Simulation summary

Task: estimate the DFT-PBEsol result for a (11-20)-oriented surface of PdAg₃ (P-6m2) (8.5 Å film).
Answer: surface energy 1.38 J/m^2

Task: estimate the PET-MAD-S 1.6 (machine-learned potential) result for a (110)-oriented surface of cubic BN (9.0 Å film).
Answer: surface energy 2.90 J/m^2

Q: What does LAK give for a (001)-oriented surface of AgP₂ (P2₁/c) (14.2 Å film) (remark: doubtful: it includes the strain energy of another functional's geometry)?
A: The surface energy is 1.11 J/m^2.

Task: estimate the PBE+D3 result for the (010) surface of MgCdZn2O4 (Amm2) (11.8 Å film) (remark: doubtful: it includes the strain energy of another functional's geometry).
Answer: surface energy 2.43 J/m^2

Task: estimate the DFT-PBE result for the (010) surface of CoNiGe2 (Pmc21) (5.9 Å film).
Answer: surface energy 1.81 J/m^2

Task: estimate the DFT-PBE result for the (110) surface of half-Heusler ZrCoSb (F-43m) (8.6 Å film).
Answer: surface energy 1.69 J/m^2

Task: estimate the PET-OMAD-S (machine-learned potential) result for a (11-20)-oriented surface of GaAlO₃ (R3c) (7.3 Å film).
Answer: surface energy 1.72 J/m^2

Task: estimate the DFT-PBEsol result for a (11-20)-oriented surface of wurtzite AlP (P6₃mc) (5.8 Å film).
Answer: surface energy 0.97 J/m^2